Co3Ga2SnGe (C2/c) by HSE06 => theoretical band gap 0.00 eV
Pb4Sn2Te5Se (C2/m) by HSE12 => theoretical band gap 0.78 eV
IrSF (P3m1), ultrathin sheet, 1 layer thick by LDA => theoretical band gap 1.80 eV
Ag8In3 (C2/m), (110) surface plane, film 3.7 angstroms in thickness by HSE06 => theoretical band gap 0.00 eV
Sn2S3 (R-3) by HSE06 => theoretical band gap 0.98 eV [observed: Sn2S3 (Pnma): band gap 1.09 eV]
Co2Ni7, slab model of the (11-20) surface, ~8 Å thick ({211} of the parent cubic lattice), outermost Ni replaced by Al by PBEsol => theoretical band gap 0.00 eV
Nb5Pd4Au (P4/mmm), (110) surface plane, film 3.9 angstroms in thickness by r2SCAN+SOC => theoretical band gap 0.00 eV
Pd2Zn3Al2 (C2/m), (001) surface plane, film 12.6 angstroms in thickness by HSE06 => theoretical band gap 0.00 eV